First-principles data

## Cd₂Zn₃S₂Se₃ (Imm2), neutral native zinc interstitial, supercell of 30 atoms
HSE06 results
calculated widest gap near the Fermi level: 0.584 eV
calculated gap between filled and empty levels: 0.114 eV